Calculated properties

Calculations on Mg substituting for Cu in CaCuP (P63/mmc) (1 in 8) with DFT (PBE) yield a unit cell dimension a of 4.071 Å, a c lattice constant of 8.052 Å, a doped-site bond distance d_avg, averaged over the 3 nearest neighbours of 2.435 Å and a ΔV_atom/V_atom of 2.582 %.
With DFT (PBEsol), we obtain for HfTa2Si6 (C222, #21) an atomic volume of 14.7 A^3/atom.
With rSCAN, we obtain for a neutral N interstitial defect in Nb (32-atom simulation cell) an electronic density of states near the Fermi level (within about 0.4 eV) of 1.130 states/eV per atom.
Calculations on a (110) slab of thortveitite-type Cd2As2O7 (C2/m, #12) (16.4 Å slab) with PBEsol+D3(BJ) yield an E_vac − E_VBM of 7.11 eV.
With vdW-DF2, we obtain for a (100) slab of orthorhombic CoP (5.0 Å slab) a specific surface energy of 1.63 J/m^2.
With PET-OMat-S (machine-learned potential), we obtain for Fe3Co2 (Fmmm, #69) (remark: without LO-TO splitting) a top zone-centre optical mode of 288 1/cm.
With PBE+D3(BJ), we obtain for VSn2PtS8 (P2, #3) (remark: doubtful: the cell's symmetry or starting geometry may have kept it from a lower structure) an avg. NN distance r_NN of 2.410 Å and an average spacing between adjacent layers of 5.393 Å.
Calculations on TiNbSi4 (F222) with r2SCAN+rVV10 yield a calculated band-gap energy of 0.00 eV.
With PBE+D3, we obtain for a Ge substitutional on As in InAlAsSb (R3m, #160) (1 of 7 replaced) a ΔE_sub of 0.69 eV.
Calculations on a (110) slab of NaPb (P4/mmm, #123) (9.5 Å slab) with DFT (PBE) yield an electronic density of states near the Fermi level (within about 0.2 eV) of 0.617 states/eV per atom.
Calculations on Ba2LaRuO6 (R-3, #148) with DFT (LDA) (remark: doubtful: it includes the strain energy of another functional's geometry) yield a formation energy from the elements of -2.71 eV/atom.
Calculations on Cs2AgAuO2 (Fmmm, #69) with DFT (PBEsol) yield a bulk elastic modulus of 25 GPa.
Calculations on a (10-10) slab of Nb2CO (R-3m, #166) (3.7 Å slab) with DFT (PBE) yield a calculated band-gap energy of 0.00 eV.
With DFT (PBE), we obtain for a (110) slab of thortveitite (Sc2Si2O7) (C2/m, #12) (10.2 Å slab) a calculated band-gap energy of 4.25 eV.
Calculations on an As substitutional on Si (site 2 of 3) in CSi7 (R3, #146) (1 of 28 replaced) with RPBE (remark: doubtful: it includes the strain energy of another functional's geometry) yield a ΔE_sub of 0.83 eV.
Calculations on the (010) surface of CsK4 (C2/m) (11.0 Å film) with DFT (LDA) yield a specific surface energy of 0.12 J/m^2.
With PBE+D3(BJ), we obtain for TaAsBr (R3m) an atomic volume of 21.6 A^3/atom.
Calculations on TiTaAl2 (Pmmm, #47) with DFT (PBEsol) yield a lowest Γ-point phonon frequency excluding acoustic modes (imaginary reported as negative) of 92.16 1/cm.
With DFT (PBE), we obtain for a neutral Tl-site vacancy in Na6TlBi (R-3m, #166) (32-atom simulation cell) an electronic density of states near the Fermi level (within about 0.4 eV) of 0.343 states/eV per atom.
Calculations on a neutral O interstitial defect in WMoS2Se2 (P3m1, #156) (36-atom simulation cell) with PBE+D3(BJ) yield a calculated E_LUMO − E_HOMO of 0.058 eV.
With DFT (PBEsol), we obtain for a Sc substitutional on Zr (site 1 of 2) in HfZr2GeO8 (Pm, #6) (1 of 4 replaced) a calculated largest gap near E_F of 3.992 eV and a calculated E_LUMO − E_HOMO of 0.000 eV.
Calculations on a (111) slab of cuprite (Cu2O) (7.5 Å slab) with DFT (PBEsol) (remark: doubtful: it includes the strain energy of another functional's geometry) yield a specific surface energy of 0.97 J/m^2.
With DFT (PBEsol), we obtain for a neutral Cs vacancy in CsK3IBr3 (Pm-3m) (32-atom cell, from the pure elements) a formation energy of 4.85 eV.
Calculations on HfZrTi2Si4Ge4 (P2, #3) with DFT (PBEsol) yield a formation energy from the elements of -0.57 eV/atom.